DFT results

crystal  symmetry  case  method  remark  result
ordered Hf0.5Zr0.5O2  #7  (Y_Hf + H_i) complex, polar orthorhombic phase, Hf and Zr in alternate (001) planes, charge -1, spin 1/2, about C1 symmetry, nucleus: O with 2 Zr at 2.11 to 2.30 Å and 2 Hf at 2.13 to 2.20 Å, 2.3 Å from the atom with the most spin  HSE06  this charge is never the stable one  ¹⁷O A_iso -7.17 MHz; A_dip(¹⁷O) (A∥ = A_iso + 2A_dip) -3.19 MHz; ¹⁷O nuclear quadrupole coupling e²Qq/h -1.14 MHz; quadrupole asymmetry parameter 0.68; ∫(ρ↑ − ρ↓) dV over the atom's Voronoi cell 0.032 electrons; PAW-sphere s spin population of the atom 0.001 electrons
m-ZrO2  -  (Cl_O + La_Zr) complex, charge -1, spin 1/2, on the O site with 3 Zr at a mean 2.09 Å, about C1 symmetry, nucleus: O with 4 Zr at 2.13 to 2.23 Å, 2.13 Å from the atom with the most spin  r²SCAN on HSE06 geometries  in a test radical the isotropic part was over 25% off the all-electron value  ¹⁷O A_iso -2.52 MHz; A_dip(¹⁷O) (A∥ = A_iso + 2A_dip) -3.01 MHz
m-HfO2  -  Rh_Hf defect, charge -2, spin 1/2, about C1 symmetry, nucleus: O with 2 Hf at 2.00 to 2.09 Å and 1 Rh at 2.12 Å, 2.12 Å from the atom with the most spin  DD-PBE0 on HSE06 geometries  -  ¹⁷O A_iso -19.6 MHz; A_dip(¹⁷O) (A∥ = A_iso + 2A_dip) -2.29 MHz; ¹⁷O nuclear quadrupole coupling e²Qq/h -3.14 MHz; ∫(ρ↑ − ρ↓) dV over the atom's Voronoi cell 0.014 electrons
α-Al2O3  -  (Mg_Al + N_O) complex, charge 0, spin 1, about C1 symmetry, nucleus: O with 3 Al at 1.83 to 1.94 Å and 1 Mg at 2.07 Å, 2.7 Å from the atom with the most spin  HSE06  -  ¹⁷O A_iso -5.96 MHz; A_dip(¹⁷O) (A∥ = A_iso + 2A_dip) -5.04 MHz; ∫(ρ↑ − ρ↓) dV over the atom's Voronoi cell 0.053 electrons; PAW-sphere s spin population of the atom 0.002 electrons; p contribution to the site's PAW-sphere spin magnetisation 0.047 electrons
alpha-quartz GeO2  P3121  F on O's site next to Hf on Ge's site, charge 0, spin 1/2, about C1 symmetry, nucleus: O with 2 Ge at 1.74 to 1.77 Å, 1.77 Å from the atom with the most spin, the higher in isotropic coupling's size of 2 such  DD-PBE0 on HSE06 geometries  this charge is never the stable one  ¹⁷O A_iso -69.2 MHz; A_dip(¹⁷O) (A∥ = A_iso + 2A_dip) -23.2 MHz; ¹⁷O nuclear quadrupole coupling e²Qq/h -6.75 MHz; ∫(ρ↑ − ρ↓) dV over the atom's Voronoi cell 0.134 electrons